## single W adatom at a densely packed step edge of Pt(100)
PBEsol results
remark: the same calculation in r2SCAN+rVV10 missed its lab check on barriers; the adatom is metastable, as it's lower once it enters or rearranges the surface
hopping barrier along the step's foot: 1.200 eV
barrier for descending the step by a hop, from its upper edge: 2.355 eV
barrier for descending the step by exchange, from its upper edge: 0.126 eV

## isolated Ti(ads) at step B (triangular microfacet) of Mg(0001)
PBEsol results
remark: the same calculation in r2SCAN+rVV10 missed its lab check on barriers; the adatom is metastable, as it's lower once it enters or rearranges the surface
hopping barrier along the step's foot: 0.102 eV